Crystal & Symmetry & System & Functional & Remark & Result \\
\hline
sapphire (aluminum(III) oxide) & - & Zn incorporated on the Al sublattice, charge 0, spin 1/2, about C1 symmetry, nucleus: O with 3 Al at 1.89 to 1.99 Å and 1 Zn at 2.08 Å, with the most spin & HSE06 & - & p-orbital spin population in the atom's PAW sphere 0.300 electrons \\
rutile titanium(IV) oxide & No. 136 & Al incorporated on the Ti sublattice, charge +1, spin 1, about Cs symmetry, nucleus: Ti with 6 O at 1.83 to 2.15 Å, 2.15 Å from the atom with the most spin & HSE06 & - & p-orbital spin population in the atom's PAW sphere -0.005 electrons; d-orbital spin population in the atom's PAW sphere -0.029 electrons \\
beta-trisilicon tetranitride & No. 176 & N on the Si site, charge 0, spin 1/2, about C1 symmetry, nucleus: N with 2 Si at 1.64 Å, 2.31 Å from the atom with the most spin & HSE06 & - & p-orbital spin population in the atom's PAW sphere 0.123 electrons \\
quartz (silicon(IV) oxide) & No. 154 & N incorporated on the O sublattice paired with interstitial Cu, charge -1, spin 1/2, about C1 symmetry, nucleus: O with 2 Si at 1.59 to 1.65 Å, 3.7 Å from the atom with the most spin & HSE06 & this charge is never the stable one & p-orbital spin population in the atom's PAW sphere 0.004 electrons \\
β-Ga2O3 & C2/m & interstitial N, charge +1, spin 1, about Cs symmetry, nucleus: O with 1 N at 1.22 Å and 1 Ga at 2.01 Å, 1.22 Å from the atom with the most spin & HSE06 & - & p-orbital spin population in the atom's PAW sphere 0.524 electrons \\
monoclinic hafnium(IV) oxide & No. 14 & Si incorporated on the Hf sublattice paired with interstitial H, charge 0, spin 1/2, about C1 symmetry, nucleus: O with 1 Si at 1.64 Å and 2 Hf at 2.11 to 2.21 Å, 1.64 Å from the atom with the most spin & HSE06 & this charge is never the stable one & p-orbital spin population in the atom's PAW sphere 0.036 electrons \\
sinoite (disilicon dinitride oxide) & - & Sb incorporated on the Si sublattice, charge 0, spin 1/2, about C1 symmetry, nucleus: N with 2 Si at 1.71 to 1.72 Å and 1 Sb at 2.02 Å, 2.02 Å from the atom with the most spin & HSE06 & - & p-orbital spin population in the atom's PAW sphere 0.010 electrons \\
hafnium zirconate & No. 7 & interstitial H, polar orthorhombic phase, Hf and Zr in alternate (001) planes, charge 0, spin 1/2, about C1 symmetry, nucleus: O with 1 H at 1.01 Å, 2 Hf at 2.14 to 2.31 Å and 1 Zr at 2.27 Å, 3.39 Å from the atom with the most spin & HSE06 & this charge is never the stable one & p-orbital spin population in the atom's PAW sphere 0.049 electrons \\
hafnon (hafnium(IV) silicate) & - & Si on the Hf site, charge +1, spin 1/2, about C1 symmetry, nucleus: O with 1 Si at 1.57 Å and 1 Hf at 2.05 Å, 2.57 Å from the atom with the most spin & HSE06 & a lower, rearranged state exists & p-orbital spin population in the atom's PAW sphere 0.084 electrons \\
c-diindium trioxide & - & interstitial N, charge +1, spin 1, about C1 symmetry, nucleus: N with 1 O at 1.25 Å and 3 In at 2.25 to 2.42 Å, part of the defect and with the most spin & HSE06 & - & p-orbital spin population in the atom's PAW sphere 0.761 electrons \\
InGaZnO4 & P2/m & Al on Ga's site next to Zn on Ga's site, Ga and Zn ordered in rows, charge 0, spin 1/2, about Cs symmetry, nucleus: O with 1 Al at 1.88 Å and 3 In at 2.23 to 2.27 Å, 2.6 Å from the atom with the most spin & HSE06 & - & p-orbital spin population in the atom's PAW sphere 0.048 electrons \\
wurtzite gallium mononitride & No. 186 & interstitial O, charge -1, spin 1/2, about Cs symmetry, nucleus: N with 4 Ga at 1.91 to 2.00 Å, 2.55 Å from the atom with the most spin & HSE06 & this charge is never the stable one & p-orbital spin population in the atom's PAW sphere 0.063 electrons \\
tetragonal strontium titanium trioxide & No. 140 & oxygen–titanium divacancy, charge -1, spin 1/2, on the O site with 4 Sr and 2 Ti at a mean 2.49 Å, about C1 symmetry, nucleus: O with 2 Ti at 1.88 to 2.08 Å and 2 Sr at 2.74 to 2.75 Å, 2.32 Å from the atom with the most spin & HSE06 & this charge is never the stable one; some of the distortion may be the host's own & p-orbital spin population in the atom's PAW sphere 0.210 electrons \\
wurtzite ZnO & P63mc & Cu on Zn's site next to a vacancy of O, charge +2, spin 1/2, about Cs symmetry, nucleus: O with 1 Cu at 1.89 Å and 3 Zn at 1.99 to 2.02 Å, 1.89 Å from the atom with the most spin & HSE06 & - & p-orbital spin population in the atom's PAW sphere 0.093 electrons \\